Computed values

| formula | symmetry | case | theory | remark | result |
|---|---|---|---|---|---|
| MoAl5 | C2/c | Ag substituting for Al (next to 10 Al and 2 Mo), 1 in 30 | r2SCAN-L | - | electronic density of states near the Fermi level (within about 0.4 eV) 0.212 states/eV per atom |
| Hf3MoC2Si2 | P3m1 | neutral Mo-on-Hf antisite (site 3 of 3), 32-atom cell | r2SCAN+SOC | - | electronic density of states near the Fermi level (within about 0.4 eV) 0.333 states/eV per atom |
| Ag₄Al₃Co | #25 | Fe(Co) defect, 1 out of 4 | BEEF-vdW | - | electronic density of states near the Fermi level (within about 0.4 eV) 0.455 states/eV per atom; spin polarization around the Fermi energy -19.07 %; net spin magnetization integrated over the cell 3.451 μB; largest local magnetic moment (spin contribution) 2.327 μB |
| AlInZnZr | #47 | - | BEEF-vdW | - | electronic density of states near the Fermi level (within about 0.4 eV) 0.285 states/eV per atom |
| AlB₈Mg₂Ta | #191 | Mg(Al)⁰ defect, periodic cell with 48 atoms | DFT-LDA | - | electronic density of states near the Fermi level (within about 0.4 eV) 0.171 states/eV per atom |
| AlCTi₂ MAX phase | - | Pb(Al) defect, with 5.56% lead | HSE06 hybrid DFT | - | electronic density of states near the Fermi level (within about 0.4 eV) 0.273 states/eV per atom |
| Ca₃GaIr₂ | #167 | Si(Ga) defect, 1 out of 4 | r2SCAN+SOC | - | electronic density of states near the Fermi level (within about 0.4 eV) 0.504 states/eV per atom |
| Cu₂Ga₂Y | #139 | V(Y)⁰ defect, periodic cell with 25 atoms | DFT (PBEsol) | - | electronic density of states near the Fermi level (within about 0.4 eV) 0.491 states/eV per atom |
| Ba₂Ge₄IrPt₃ | #115 | Cs(Ba) defect, 1 out of 8 | HSE12s | doubtful: the cells may differ in a second way, such as a distortion that only some of them made, so their differences needn't come from the stated change | electronic density of states near the Fermi level (within about 0.4 eV) 0.422 states/eV per atom |
| Sr2Ag3AlSn4 | C222 | Eu substituting for Sr, 1 in 6 | DFT (PBEsol) | - | electronic density of states near the Fermi level (within about 0.4 eV) 0.477 states/eV per atom; spin polarization around the Fermi energy 44.59 %; net spin magnetization integrated over the cell 6.897 μB; largest local magnetic moment (spin contribution) 6.867 μB |
| Mo₂Nb₃TaW₆ | #71 | - | r2SCAN+SOC | - | electronic density of states near the Fermi level (within about 0.4 eV) 0.461 states/eV per atom |
| BRu₃Ta | #221 | - | r2SCAN+rVV10 | - | electronic density of states near the Fermi level (within about 0.4 eV) 0.280 states/eV per atom |
| CrNbCN | R3m | neutral N-on-C antisite, 28-atom cell | DFT (PBEsol) | - | electronic density of states near the Fermi level (within about 0.4 eV) 0.443 states/eV per atom; spin polarization around the Fermi energy 15.22 %; net spin magnetization integrated over the cell 12.44 μB; largest local magnetic moment (spin contribution) 1.747 μB |
| MgTaRuCo | F-43m | Rh substituting for Co, 1 in 8 | DFT (PBEsol) | - | electronic density of states near the Fermi level (within about 0.4 eV) 0.304 states/eV per atom |
| C₂Hf₅N₄Ti | #164 | V(Hf)⁰ defect (site 3 of 3), periodic cell with 36 atoms | r2SCAN+SOC | - | electronic density of states near the Fermi level (within about 0.4 eV) 0.231 states/eV per atom |
| Au₂InY₂ | #127 | V(Y)⁰ defect, periodic cell with 30 atoms | DFT (PBEsol) | - | electronic density of states near the Fermi level (within about 0.4 eV) 0.617 states/eV per atom |